Calculated properties

crystal & space group & case & method & result \\
\hline
RbYO2 & P63/mmc & - & r²SCAN+rVV10 & calculated density 5.09 g/cm3; signed distance to the hull of all other phases (positive above) -135 meV/atom; cohesive energy E$_c$ 5.74 eV/atom \\
Ba$_2$NiO$_6$Pt & P-3m1 & - & r²SCAN+U & average volume per atom 14 Å^3/atom \\
KAlHF3 & Cm & - & HSE06 hybrid DFT & computed lowest direct bandgap 7.66 eV \\
Na$_2$O$_3$Sn$_2$ & I2$_1$3 & - & r2SCAN meta-GGA & formation energy per atom -1.5 eV/atom \\
Al$_2$RhV$_2$ & I4/mmm & - & r2SCAN meta-GGA & calculated density 6.27 g/cm3; cohesive energy E$_c$ 4.99 eV/atom; DOS(E$_F$) 0.51 per eV per atom \\
O$_4$TeZn & P2/c & - & a calculation of effective masses (r²SCAN on HSE06's structure, without spin-orbit coupling) & average hole effective mass 2.45 m_e; electron DOS mass 0.28 m_e; smallest principal value of the conduction-band effective mass tensor 0.25 m_e; effective electron mass m$_n$* in the direction of largest mass 0.34 m_e; splitting between the lowest and next conduction bands at the conduction band minimum 3.24 eV; valence-band DOS effective mass 2.83 m_e \\
CsO$_2$Sc & R3m & - & DFT (PBEsol) & static ε$_r$ 25 \\
Ru2AlB2 & Cmmm & no spin & r2SCAN meta-GGA & average volume per atom 11 Å^3/atom \\